Calculated properties

crystal & symmetry & case & method & remark & result \\
\hline
zincblende GaSb & F-43m & substitutional nickel impurity at the gallium site (Ni$_{\mathrm{Ga}}$), total spin moment of 2 μB in the -1 charge state and 1 μB in the -2 charge state & DD-r2SCAN & such barriers missed their lab check, and real ones can be far lower & height of the crossing point above the initial-state minimum in the configuration coordinate diagram, electron capture at q = -1 0.02 eV; non-radiative electron-capture barrier by Marcus theory, starting from charge state -1 0.02 eV; Marcus hole-capture barrier, q = -2 0.81 eV \\
rutile TiO2 & P42/mnm & Hg on Ti's site, net spin 0 μB at charge 0 and 1 μB at charge -1, in a metastable form at charge -1 & hybrid DFT (HSE06) & one charge is never the lowest (negative U); depends on the cell's size; the host also self-traps holes; from an extrapolated curve; such barriers missed their lab check, and real ones can be far lower & classical hole capture barrier at charge -1 from the configuration coordinate diagram 1.44 eV; Marcus hole-capture barrier, q = -1 2.04 eV \\
cassiterite (SnO$_{2}$) & - & substitutional chromium impurity at the tin site (Cr$_{\mathrm{Sn}}$), total spin moment of 1 μB in the +1 charge state and 2 μB in the 0 charge state & DFT (r2SCAN) & the spin is unsure; the carrier changes its orbital on the way; such barriers missed their lab check, and real ones can be far lower & height of the crossing point above the initial-state minimum in the configuration coordinate diagram, electron capture at q = +1 0.30 eV; non-radiative electron-capture barrier by Marcus theory, starting from charge state +1 0.36 eV; classical hole capture barrier at charge 0 from the configuration coordinate diagram 0.07 eV; Marcus hole-capture barrier, q = 0 0.07 eV \\
low quartz (SiO$_{2}$) & - & copper–carbon defect pair (Cu$_{\mathrm{i}}$–C$_{\mathrm{O}}$), total magnetic moment 1 μB for q = -2 and 0 μB for q = -3, metastable configuration at q = -3 & DFT (r2SCAN) & one charge is never the lowest (negative U); an unsure charge correction; such barriers missed their lab check, and real ones can be far lower & height of the crossing point above the initial-state minimum in the configuration coordinate diagram, electron capture at q = -2 0.26 eV; non-radiative electron-capture barrier by Marcus theory, starting from charge state -2 0.23 eV \\
bixbyite Y$_{2}$O$_{3}$ & - & substitutional iron impurity at the yttrium site (Fe$_{\mathrm{Y}}$), Y site in a shell of 6 O, mean radius 2.28 Å, charge states 0 and -1 with net moments of 5 μB and 4 μB respectively & DD-r2SCAN & the host also self-traps holes; such barriers missed their lab check, and real ones can be far lower & classical hole capture barrier at charge -1 from the configuration coordinate diagram 1.60 eV; Marcus hole-capture barrier, q = -1 1.49 eV \\
monoclinic ZrO$_{2}$ & - & oxygen self-interstitial (O$_{\mathrm{i}}$), total spin moment of 1 μB in the -1 charge state and 0 μB in the -2 charge state & HISS & one charge is never the lowest (negative U); such barriers missed their lab check, and real ones can be far lower & height of the crossing point above the initial-state minimum in the configuration coordinate diagram, electron capture at q = -1 0.28 eV; non-radiative electron-capture barrier by Marcus theory, starting from charge state -1 0.38 eV \\
m-HfO$_{2}$ & - & vacancy–carbon defect pair (V$_{\mathrm{O}}$–C$_{\mathrm{O}}$), at O sites with 3 Hf neighbors (average 2.08 Å) and 3 Hf neighbors (average 2.08 Å), spin moment 1 μB in the +3 charge state and 0 μB in the +2 charge state, with the +2 charge state in a metastable structure & DFT (r2SCAN) & it has rearranged away from the named sites; one charge is never the lowest (negative U); the host also self-traps holes; such barriers missed their lab check, and real ones can be far lower & classical hole capture barrier at charge +2 from the configuration coordinate diagram 0.16 eV; Marcus hole-capture barrier, q = +2 0.22 eV \\
wurtzite AlN & P63mc & K on Al's site, net spin 0 μB at charge 0 and 1 μB at charge -1 & DFT (r2SCAN) & the spin is unsure; may be a broken-symmetry spin state; the carrier changes its orbital on the way; from an extrapolated curve; such barriers missed their lab check, and real ones can be far lower & classical hole capture barrier at charge -1 from the configuration coordinate diagram 0.34 eV \\
β-Ga2O3 & C2/m & Pd on Ga's site, on the Ga site with 6 O neighbours at a mean 2.00 Å, net spin 0 μB at charge +1 and 1 μB at charge 0 & DFT (r2SCAN) & the host also self-traps holes; such barriers missed their lab check, and real ones can be far lower & classical hole capture barrier at charge 0 from the configuration coordinate diagram 0.14 eV; Marcus hole-capture barrier, q = 0 0.11 eV \\
α-Al$_{2}$O$_{3}$ & R-3c & hydrogen–silicon defect pair (H$_{\mathrm{i}}$–Si$_{\mathrm{Al}}$), total magnetic moment 1 μB for q = +1 and 0 μB for q = 0, metastable configuration at q = +1 & hybrid DFT (HSE06) & one charge is never the lowest (negative U); such barriers missed their lab check, and real ones can be far lower & height of the crossing point above the initial-state minimum in the configuration coordinate diagram, electron capture at q = +1 0.27 eV; non-radiative electron-capture barrier by Marcus theory, starting from charge state +1 0.23 eV; classical hole capture barrier at charge 0 from the configuration coordinate diagram 0.72 eV; Marcus hole-capture barrier, q = 0 0.25 eV \\
Si-I & - & tellurium–antimony defect pair (Te$_{\mathrm{Si}}$–Sb$_{\mathrm{Si}}$), total spin moment of 1 μB in the +2 charge state and 0 μB in the +1 charge state & DFT (r2SCAN) & it has rearranged away from the named sites; the pair isn't bound at some charges; one vibration describes it poorly; such barriers missed their lab check, and real ones can be far lower & classical hole capture barrier at charge +1 from the configuration coordinate diagram 0.14 eV \\
4H-SiC & - & vacancy–sulfur defect pair (V$_{\mathrm{Si}}$–S$_{\mathrm{C}}$), hk configuration, C(h) and Si(k) sites, total magnetic moment 1 μ_B for q = -1 and 0 μ_B for q = -2 & hybrid DFT (HSE06) & the carrier changes its orbital on the way; such barriers missed their lab check, and real ones can be far lower & height of the crossing point above the initial-state minimum in the configuration coordinate diagram, electron capture at q = -1 0.15 eV; non-radiative electron-capture barrier by Marcus theory, starting from charge state -1 0.18 eV; Marcus hole-capture barrier, q = -2 2.17 eV \\
wurtzite GaN & P63mc & S on N's site next to a vacancy of Ga, net spin 2 μB at charge 0 and 1 μB at charge -1 & HISS & from an extrapolated curve; such barriers missed their lab check, and real ones can be far lower & height of the crossing point above the initial-state minimum in the configuration coordinate diagram, electron capture at q = 0 0.65 eV; classical hole capture barrier at charge -1 from the configuration coordinate diagram 0.70 eV \\
InGaZnO$_{4}$ & P2/m & vacancy–nitrogen defect pair (V$_{\mathrm{Zn}}$–N$_{\mathrm{O}}$), ordered cations, on the O site with 3 In + 1 Zn neighbours (mean 2.12 Å), after electron capture on the O site with 2 Ga + 2 Zn neighbours (mean 1.99 Å), spin 0 μB at +3 and 1 μB at +2 & DD-r2SCAN & it has rearranged away from the named sites; the same atoms are lower as another defect; an unsure charge correction; from an extrapolated curve; such barriers missed their lab check, and real ones can be far lower & height of the crossing point above the initial-state minimum in the configuration coordinate diagram, electron capture at q = +3 0.01 eV \\
beta-Si$_{3}$N$_{4}$ & - & carbon–aluminum defect pair (C$_{\mathrm{Si}}$–Al$_{\mathrm{Si}}$), total spin moment of 2 μB in the +1 charge state and 1 μB in the 0 charge state & DD-r2SCAN & the same atoms are lower as another defect; from an extrapolated curve; such barriers missed their lab check, and real ones can be far lower & classical hole capture barrier at charge 0 from the configuration coordinate diagram 0.02 eV; Marcus hole-capture barrier, q = 0 0.03 eV \\
diamond-cubic Ge & Fd-3m & Si on Ge's site next to a vacancy of Ge, net spin 2 μB at charge -2 and 1 μB at charge -3 & hybrid DFT (HSE06) & the spin is unsure; the pair isn't bound at some charges; depends on the cell's size; from an extrapolated curve; such barriers missed their lab check, and real ones can be far lower & height of the crossing point above the initial-state minimum in the configuration coordinate diagram, electron capture at q = -2 0.11 eV \\
HfZrO4 & Pc & F on O's site, on the O site with 1 Hf + 2 Zr neighbours at a mean 2.11 Å, net spin 1 μB at charge 0 and 0 μB at charge -1 & DD-r2SCAN & a lower electronic state was found; such barriers missed their lab check, and real ones can be far lower & height of the crossing point above the initial-state minimum in the configuration coordinate diagram, electron capture at q = 0 0.09 eV; non-radiative electron-capture barrier by Marcus theory, starting from charge state 0 0.08 eV \\
hexagonal GeO$_{2}$ & - & substitutional magnesium impurity at the germanium site (Mg$_{\mathrm{Ge}}$), total magnetic moment 0 μB for q = 0 and 1 μB for q = -1, metastable configuration at q = 0 & DFT (r2SCAN) & it has rearranged away from the named sites; a lower electronic state was found; one vibration describes it poorly; from an extrapolated curve; such barriers missed their lab check, and real ones can be far lower & height of the crossing point above the initial-state minimum in the configuration coordinate diagram, electron capture at q = 0 0.06 eV \\